{"compound": "silicon (Si)", "space_group": "Fd-3m", "system": "chlorine interstitial at the 30° Shockley partial, Burgers vector 1/6⟨112⟩, line along ⟨110⟩, glide plane (111), core structure: glide set, with its core atoms paired along the line, one defect per 15.4 Å of line", "method": "r2SCAN", "d_min(Cl–X) in bulk, X = any neighboring atom, charge state +1 [Å]": 2.14, "q_Löwdin(Cl), bulk, defect charge +1 [e]": 0.00}